a parallel bilayer of H-WTe2 on GaS in AbbA CaC stacking, sites lettered from the bottom, anions in capitals, strained to a common lattice by HSE06-D3(BJ) on r2SCAN+rVV10 geometries (remark: not checked against measurements; sensitive to the layer spacing, which this method didn't relax) -> energy relative to AbbA BcB stacking -20 meV per unit cell